DFT results

r2SCAN+rVV10 predicts that BiCu3SnS4 (P1) has an energy relative to the most stable decomposition products of 38 meV atom⁻¹ and a cohesive energy (E_coh) of 3.76 eV atom⁻¹.
r2SCAN+rVV10 predicts that InGeTe3 (P-31m) has an energy change ΔE on separating out solid tellurium of 0.19 eV per Te atom and a mass of tellurium liberated in step 1 relative to initial sample mass of 33.6 %.